tetragonal Au₂AgZn (space group P4/mmm)
functional: HSE06 hybrid DFT
bulk modulus B: 118 GPa

rhombohedral ordered PbS₀.₂₅Se₀.₅Te₀.₂₅ (space group R3m)
functional: PET-MAD-S 1.6 (machine-learned potential)
bulk modulus B: 47 GPa